Computed values

Crystal	Symmetry	Case	Method	Result	measured
Al4PSb3	R3m	-	PET-OMat-S (machine-learned potential)	volume 27.7 Å³ per atom	-
Li8SeO3	Pm-3m	-	PBE	volume 10.6 Å³ per atom	-
Li2CN2	I4/mmm	+1.5% biaxial strain in the (001) plane	PET-MAD-S 1.6 (machine-learned potential)	energy relative to the unstrained cell 1.066 meV/atom; mean in-plane stress, positive in tension 0.964 GPa	-
tetragonal BeS<sub>2</sub>Zn	#115	uniaxial strain ∥ [001]: -3.6%	MACE-MPA-0 (machine-learned potential)	volume 17.0 Å³ per atom	-
cubic BiIn<sub>4</sub>P<sub>3</sub>	#215	-	PBE0	theoretical band gap 0.78 eV	-
BeTe	F-43m	-	PBEsol	electron effective mass 0.34 electron masses	-
NbTaN2	P-3m1	-	r2SCAN	resistivity times mean free path, ρλ (in the basal plane) 16.05 10⁻¹⁶ Ω m²; resistivity times mean free path, ρλ (along c) 17.61 10⁻¹⁶ Ω m²	-
orthorhombic GeMoSi	#43	-	PET-OMat-S (machine-learned potential)	shear modulus (Hill average) 86.76 GPa; Young's modulus (Hill average) 222.4 GPa; Poisson's ratio (Hill average) 0.282; longitudinal speed of sound in a polycrystal 6.173 km/s; transverse speed of sound in a polycrystal 3.402 km/s; elastic Debye temperature 462.7 K	-
LiC	Immm	+1.6% biaxial strain in the (001) plane	GW (G0W0 from PBE)	theoretical band gap 5.56 eV	-
sphalerite (zinc sulfide)	-	-	PBEsol	bulk modulus 81 GPa	bulk modulus 77.6 GPa (zincblende)
B2 cobalt aluminide	-	-	PBEsol	volume 11.2 Å³ per atom	-
antifluorite beryllium carbide	-	-	r2SCAN	theoretical band gap 1.51 eV	-